Q: What does r2SCAN+rVV10 give for Ta₁₈As₅Se₄ (P4/nmm)?
A: The heat of formation is -0.49 eV atom⁻¹.

Q: What does r²SCAN give for the scandium titanium oxide ScTi₂O (P4/nmm)?
A: The heat of formation is -1.56 eV atom⁻¹.

Task: estimate the r²SCAN result for Ti₂NF₂ MXene.
Answer: heat of formation -2.72 eV atom⁻¹

Task: estimate the r2SCANh result for Ga₁₆La₈O₃₅Se (Cm).
Answer: heat of formation -2.56 eV atom⁻¹

Q: What does r²SCAN give for MgSi2O5 (C2/c)?
A: The heat of formation is -2.95 eV atom⁻¹.

Q: What does LDA give for Ni₂SiP₃ (R3̄)?
A: The heat of formation is -0.39 eV atom⁻¹.

Q: What does rev-vdW-DF2 give for the barium thorium sulfide BaThS₄ (P2₁)?
A: The heat of formation is -1.87 eV atom⁻¹.

Q: What does r²SCAN give for Pt2CuB (Pnma)?
A: The heat of formation is -0.24 eV atom⁻¹.

Task: estimate the HSEsol result for Mg5Cd3InSe9 (P1).
Answer: heat of formation -1.04 eV atom⁻¹

Q: What does r2SCAN+rVV10 give for BaB₂S (P4/mmm)?
A: The heat of formation is -1.23 eV atom⁻¹.

Task: estimate the r2SCAN+U result for schafarzikite-type MnSb₂O₄.
Answer: heat of formation -1.67 eV atom⁻¹

Task: estimate the r2SCAN+rVV10 result for Bi₅Y₃O₈I₄Br₄ (Cmm2).
Answer: heat of formation -1.92 eV atom⁻¹